Calculations on a Va_Sn^× center (5-fold site) in La2Rh4GaSn3 (P-4m2, #115) (30-atom cell) with GGA-PBEsol yield a density of states N(E) averaged over approximately EF ± 0.4 eV of 0.673 states/eV per atom.

Calculations on Ca5Mg4Al (P4/mmm, #123) with r²SCAN yield a density of states N(E) averaged over approximately EF ± 0.4 eV of 0.698 states/eV per atom.

Calculations on a neutral Cu vacancy (site 3 of 5) in NiCu5 (Amm2) (36-atom cell) with r2SCAN+rVV10 yield a density of states N(E) averaged over approximately EF ± 0.4 eV of 0.495 states/eV per atom.

With r2SCAN+SOC, we obtain for a N_i^× center in Ta4AlS8 (I-4m2, #119) (26-atom cell) a density of states N(E) averaged over approximately EF ± 0.4 eV of 0.274 states/eV per atom.

Calculations on a substitutional vanadium impurity at the Ti site in Ti3Cr2Si3 (P63/mcm, #193) (1 in 12) with v2-sregTM yield a density of states N(E) averaged over approximately EF ± 0.4 eV of 0.794 states/eV per atom.

With TM, we obtain for a Va_Mo^× center (site 3 of 4) in Mo4C3 (R3m, #160) (28-atom cell) a density of states N(E) averaged over approximately EF ± 0.4 eV of 0.572 states/eV per atom.

With MS-B86bl, we obtain for Pt6Pd2Cu (P-6m2) a density of states N(E) averaged over approximately EF ± 0.4 eV of 1.251 states/eV per atom.

With LDA, we obtain for Cu2NiGeO5 (C2/m, #12) a density of states N(E) averaged over approximately EF ± 0.4 eV of 0.504 states/eV per atom, a spin polarization near the Fermi level of -14.04 % and a maximum site-projected spin moment of 1.471 Bohr magnetons.

Calculations on a Va_Ca^× center (site 2 of 2) in Ca4LaSe5 (I4/mmm, #139) (30-atom cell) with LDA yield a density of states N(E) averaged over approximately EF ± 0.4 eV of 0.085 states/eV per atom.

Calculations on a neutral Sc-on-Zn antisite in ScPtZn (Cmcm) (36-atom cell) with MS-PBEl yield a density of states N(E) averaged over approximately EF ± 0.4 eV of 0.479 states/eV per atom.

Calculations on TiSb2P2 (Amm2, #38) with optB88-vdW yield a density of states N(E) averaged over approximately EF ± 0.4 eV of 0.466 states/eV per atom.

Calculations on a neutral Ti vacancy (13-fold site) in Ti6NiAl2 (P-62m) (27-atom cell) with r2SCAN+rVV10 yield a density of states N(E) averaged over approximately EF ± 0.4 eV of 0.948 states/eV per atom.